Computed values

crystal, space group, theory, result
α-Bi2Sn2O7, Cc, DFT-r2SCAN, volume per atom 14 Å^3/atom
Hf3TiPo2, P4mm, r2SCAN+D4, net magnetization 0.0 μB/atom